First-principles data

cubic SrZrO3 by DFT-LDA → electron effective mass 0.47 m_e
Al4Te2SeS (P3m1, trigonal) by r²SCAN+D3(BJ) → electron effective mass 0.44 m_e